Calculated properties

## BiInSe3 (P21/m)
PET-OMat-S+D3(BJ) (machine-learned potential) results
lowest optical phonon at the zone centre (negative if imaginary): 41.63 cm⁻¹

## trigonal C1 Ge1 Si1 Ti1 (P3m1, no. 156)
DFT-PBEsol results
lowest optical phonon at the zone centre (negative if imaginary): 152.5 cm⁻¹

## tetragonal Co1 Fe2 Ni1 (P4/mmm, no. 123)
MEAM (force field) results
lowest optical phonon at the zone centre (negative if imaginary): 197.1 cm⁻¹

## monoclinic Hf1 Ru4 Si4 Sr1 (C2/m, no. 12)
DFT-PBEsol results
lowest optical phonon at the zone centre (negative if imaginary): 52.44 cm⁻¹

## Pt2S2SeTe (Cm)
PET-OMat-S (machine-learned potential) results
remark: doubtful: it relaxed to a cell whose proportions differ from the given one's by over 8%
lowest optical phonon at the zone centre (negative if imaginary): 85.66 cm⁻¹

## orthorhombic Fe5 Ni1 (Cmmm, no. 65)
DFT-PBE results
lowest optical phonon at the zone centre (negative if imaginary): 146.8 cm⁻¹

## rhombohedral Ba1 I1 P1 Zr1 (R3m, no. 160)
PET-OMat-S (machine-learned potential) results
lowest optical phonon at the zone centre (negative if imaginary): 64.00 cm⁻¹

## LiScTe4 (P21/c)
DFT-PBEsol results
lowest optical phonon at the zone centre (negative if imaginary): 28.61 cm⁻¹

## monoclinic In1 N2 Sc1 (C2/m, no. 12)
DFT-PBE results
lowest optical phonon at the zone centre (negative if imaginary): 120.5 cm⁻¹

## TiVMnCo (P4mm)
PET-OMat-S (machine-learned potential) results
lowest optical phonon at the zone centre (negative if imaginary): 153.1 cm⁻¹

## RuGeO4 (Cmmm)
SevenNet-l3i5 (machine-learned potential) results
lowest optical phonon at the zone centre (negative if imaginary): 105.9 cm⁻¹

## Ni2AlAs (Pmc21)
MACE-MPA-0 (machine-learned potential) results
lowest optical phonon at the zone centre (negative if imaginary): 105.0 cm⁻¹